EtSH adsorbed on α-cristobalite SiO2(101) with 4.9 Si-H per nm², coverage 0.61 × 10¹⁴ cm⁻², molecular state
functional: r2SCAN+rVV10
net Bader charge on the adsorbate: 0.01 e
vacuum level shift on adsorption: -0.02 eV

SiH(CH3)3 on acac-precovered Mo(110) (2.3 acac/nm²), 1.75 nm² cell, acac: acetylacetonate
functional: rev-vdW-DF2
remark: the layer has a lower arrangement that the search missed
net Bader charge on the adsorbate: -0.01 e
work function change on adsorption: -0.08 eV
highest harmonic wavenumber of the adsorbate: 3025 cm-1

Al(C2H5)3 adsorbed on Al-terminated RuAl(100) precovered with 3.1 cyclopentadienyl (Cp) per nm², simulation cell of 1.61 nm² in the surface plane
functional: rev-vdW-DF2
net Bader charge on the adsorbate: -0.01 e
work function change on adsorption: 0.27 eV
highest harmonic wavenumber of the adsorbate: 2983 cm-1

adsorbed oxygen atom on an iridium (211) surface already bearing 1.6 acetylacetonate groups per square nanometer, 1.82 nm² cell, acac: acetylacetonate
functional: rev-vdW-DF2
remark: the layer has a lower arrangement that the search missed; the search may have missed a lower arrangement of the layer
net Bader charge on the adsorbate: -0.76 e
work function change on adsorption: 0.07 eV
highest harmonic wavenumber of the adsorbate: 562 cm-1

NO on acac-precovered Rh(111) (1.9 acac/nm²), 1.57 nm² cell, acac: acetylacetonate
functional: rev-vdW-DF2
net Bader charge on the adsorbate: -0.51 e
work function change on adsorption: 0.10 eV
highest harmonic wavenumber of the adsorbate: 1464 cm-1

Pt(PF3)2* on Si-terminated PtSi(011) (b < a < c) at a preadsorbed Si coverage of 10.1 nm⁻², simulation cell of 1.58 nm² in the surface plane
functional: rev-vdW-DF2
net Bader charge on the adsorbate: -0.83 e
work function change on adsorption: 0.13 eV
highest harmonic wavenumber of the adsorbate: 853 cm-1

AlH(CH3) on Al/Ir-terminated IrAl(110) in the presence of preadsorbed chlorine (7.8 × 10¹⁴ atoms/cm²), simulation cell of 1.02 nm² in the surface plane
functional: rev-vdW-DF2
remark: the layer rearranges into a higher form than its reference, and a lower one may exist
net Bader charge on the adsorbate: 1.22 e
work function change on adsorption: -0.11 eV
highest harmonic wavenumber of the adsorbate: 3036 cm-1

NH2/GaAs(110)-(OH,H) with one OH on every top Ga and one H on every top As, coverage 0.74 × 10¹⁴ cm⁻², molecular state
functional: r2SCAN+rVV10
remark: the surface is metastable, as it has a lower form; at best metastable, as a reacted form is lower in r2SCAN+rVV10; a bond of the surface opens
net Bader charge on the adsorbate: -0.36 e
vacuum level shift on adsorption: -0.19 eV
magnitude of the adsorbate's Hirshfeld spin moment: 0.26 μB

Ru(Me-amd)(CO)2 adsorbed on Ru(10-15) precovered with 23.6 B per nm², 1.69 nm² cell, Me-amd: N,N'-dimethylacetamidinate
functional: rev-vdW-DF2
remark: the search may have missed a lower arrangement of the layer
net Bader charge on the adsorbate: -1.53 e
work function change on adsorption: -0.70 eV
highest harmonic wavenumber of the adsorbate: 3036 cm-1

F2 adsorbate on the clean (110) face of rutile-structured TiO2, coverage 0.87 × 10¹⁴ cm⁻², molecular state
functional: r2SCAN+rVV10
remark: at best metastable, as a reacted form is lower in r2SCAN+rVV10
net Bader charge on the adsorbate: -0.10 e
vacuum level shift on adsorption: -0.02 eV

cyclo-CH(SiI)CHCHCHCH adsorbed on the Si/Ti-terminated Ti5Si3(0001) surface
functional: rev-vdW-DF2
remark: the program warned about an electronic state; some starts fell apart, so it may be short-lived
net Bader charge on the adsorbate: -1.80 e
work function change on adsorption (one adsorbate per 1.44 nm²): -0.20 eV
highest harmonic wavenumber of the adsorbate: 3048 cm-1

SiMe3Cl adsorbed on bare tetragonal W2N(001), of the β-Mo2N type, coverage 0.68 × 10¹⁴ cm⁻², molecular state
functional: r2SCAN+rVV10
remark: the surface is metastable, as it has a lower form; at best metastable, as a reacted form is lower in r2SCAN+rVV10
net Bader charge on the adsorbate: -0.05 e
work function change on adsorption: -0.87 eV

MgCp2 adsorbed on bare In0.5Ga0.5As(110), coverage 0.69 per nm², intact
functional: r2SCAN+rVV10
remark: partly dissociated, with a bond stretched by over 18%; the alloy is an ordered stand-in
net Bader charge on the adsorbate: 0.20 e
vacuum level shift on adsorption: -0.38 eV

CH adsorbed on Al/Co-terminated CoAl(110) precovered with 4.4 CO per nm², 0.91 nm² cell
functional: rev-vdW-DF2
net Bader charge on the adsorbate: -0.87 e
work function change on adsorption: -0.15 eV
highest harmonic wavenumber of the adsorbate: 2982 cm-1

SiMe3Cl adsorbed on β-Si3N4(0001) with 6.0 Si-H and 6.0 NH per nm², coverage 0.67 × 10¹⁴ cm⁻², molecular state
functional: r2SCAN+rVV10
net Bader charge on the adsorbate: 0.00 e
vacuum level shift on adsorption: -0.37 eV

SiH2I adsorbed on Ni/Si-terminated NiSi(111) precovered with 0.6 iPr-dad per nm², 1.54 nm² cell, iPr-dad: 1,4-diisopropyl-1,4-diazabutadiene
functional: rev-vdW-DF2
net Bader charge on the adsorbate: -0.19 e
work function change on adsorption: 0.19 eV
highest harmonic wavenumber of the adsorbate: 2138 cm-1

SiH2Cl adsorbed on the Si-terminated (111) face of NiSi2 after preadsorption of 7.8 CO species per nm², simulation cell of 1.15 nm² in the surface plane
functional: rev-vdW-DF2
remark: the surface itself rearranges; the layer rearranges into a lower form than its reference; the layer has a lower arrangement that the search missed; the layer is metastable
net Bader charge on the adsorbate: 0.01 e
work function change on adsorption: 0.03 eV
highest harmonic wavenumber of the adsorbate: 2174 cm-1

SiMe3(NMe2) adsorbed on bare monoclinic ZrO2(001), coverage 0.93 × 10¹⁴ cm⁻², molecular state
functional: r2SCAN+rVV10
remark: the surface is metastable, as it has a lower form; a bond of the surface opens
net Bader charge on the adsorbate: 0.06 e
vacuum level shift on adsorption: -1.02 eV

NH2/AlN(10-10)-(OH,H) with one OH on every top Al and one H on every top N, coverage 1.08 × 10¹⁴ cm⁻², molecular state
functional: r2SCAN+rVV10
remark: the surface is metastable, as it has a lower form
net Bader charge on the adsorbate: -0.01 e
vacuum level shift on adsorption: -0.04 eV
magnitude of the adsorbate's Hirshfeld spin moment: 0.95 μB

CO adsorbed on Si-terminated IrSi(011) (axes b < a < c) precovered with 15.3 Si per nm², 1.57 nm² cell
functional: rev-vdW-DF2
remark: the surface itself rearranges; the layer is metastable
net Bader charge on the adsorbate: -2.66 e
work function change on adsorption: 0.00 eV
highest harmonic wavenumber of the adsorbate: 938 cm-1

Si3H8 adsorbed on the CH2CHCH2-precovered (3.4 nm⁻²), Co/Si-terminated CoSi(100) surface, simulation cell of 1.17 nm² in the surface plane
functional: rev-vdW-DF2
remark: the layer rearranges into a higher form than its reference, and a lower one may exist; it may split as it lands
net Bader charge on the adsorbate: -0.09 e
work function change on adsorption: 0.32 eV
highest harmonic wavenumber of the adsorbate: 2165 cm-1

WCl5 adsorbed on GaN(0001), with OH on three in four of the top Ga atoms and H2O on the rest, coverage 0.95 per nm², intact
functional: r2SCAN+rVV10
remark: the slab has an unscreened polarization field; the surface is metastable, as it has a lower form; at best metastable, as a reacted form is lower in r2SCAN+rVV10; a bond of the surface opens
net Bader charge on the adsorbate: -0.33 e
vacuum level shift on adsorption: 1.76 eV
magnitude of the adsorbate's Hirshfeld spin moment: 1.01 μB

AlH3(N(CH3)3) adsorbed on Al-terminated θ-CuAl2(001) precovered with 1.1 iPr-amd per nm², 1.83 nm² cell, iPr-amd: N,N'-diisopropylacetamidinate
functional: rev-vdW-DF2
net Bader charge on the adsorbate: -0.77 e
work function change on adsorption: -0.46 eV
highest harmonic wavenumber of the adsorbate: 3047 cm-1

WF6 on 1 ML H-capped 4H-SiC(000-1) (one H atop each top C), coverage 1.02 × 10¹⁴ cm⁻², molecular state
functional: r2SCAN+rVV10
remark: the gap nearly closes, so it's sensitive to the cell and method
net Bader charge on the adsorbate: -0.27 e
vacuum level shift on adsorption: 1.15 eV
magnitude of the adsorbate's Hirshfeld spin moment: 0.26 μB

SiH3N(CH3)2 adsorbed on Ru/Si-terminated CsCl-type RuSi(110) precovered with 3.1 PF3 per nm², 0.97 nm² cell
functional: rev-vdW-DF2
net Bader charge on the adsorbate: 0.16 e
work function change on adsorption: -0.55 eV
highest harmonic wavenumber of the adsorbate: 3037 cm-1

adsorbed MeCpPtMe3 on an adsorbate-free Cu(100) surface, coverage 0.99 × 10¹⁴ cm⁻², molecular state
functional: r2SCAN+rVV10
remark: partly dissociated, with a bond stretched by over 18%
net Bader charge on the adsorbate: -0.65 e
work function change on adsorption: -0.86 eV

Si2Cl6 adsorbate on a tetragonal MoSi2(112) slab with Si termination and a pre-existing Br adlayer of 4.8 atoms nm⁻², simulation cell of 1.24 nm² in the surface plane
functional: rev-vdW-DF2
net Bader charge on the adsorbate: -0.01 e
work function change on adsorption: 0.01 eV
highest harmonic wavenumber of the adsorbate: 594 cm-1

Ru(C5H5)2/TiC(100) (clean surface), coverage 0.82 × 10¹⁴ cm⁻², molecular state
functional: r2SCAN+rVV10
net Bader charge on the adsorbate: -0.01 e
work function change on adsorption: -0.46 eV

Ti(OiPr)4 adsorbed on Si0.5Ge0.5(100)-(2×1), with one Cl on each dimer atom, coverage 0.41 × 10¹⁴ cm⁻², molecular state
functional: r2SCAN+rVV10
remark: one random arrangement of the alloy; at best metastable, as a reacted form is lower in r2SCAN+rVV10
net Bader charge on the adsorbate: 0.01 e
vacuum level shift on adsorption: -0.29 eV

Ta(CH3O)5(NH) adsorbed on N-terminated ε-TaN(10-11)
functional: rev-vdW-DF2
net Bader charge on the adsorbate: -1.45 e
work function change on adsorption (one adsorbate per 1.96 nm²): -0.53 eV
highest harmonic wavenumber of the adsorbate: 3310 cm-1

Mo(CO)6 on clean monoclinic HfO2(001), coverage 0.95 × 10¹⁴ cm⁻², molecular state
functional: r2SCAN+rVV10
remark: the surface is metastable, as it has a lower form; a bond of the surface opens
net Bader charge on the adsorbate: -0.14 e
vacuum level shift on adsorption: 0.38 eV

N(CH3)2 adsorbed on Al-terminated Al3Ti(110) precovered with 8.6 C per nm², 1.4 nm² cell
functional: rev-vdW-DF2
remark: the surface itself rearranges; the layer rearranges into a lower form than its reference; the layer has a lower arrangement that the search missed; may include a further rebuilding of the surface
net Bader charge on the adsorbate: -0.87 e
work function change on adsorption: -0.36 eV
highest harmonic wavenumber of the adsorbate: 2985 cm-1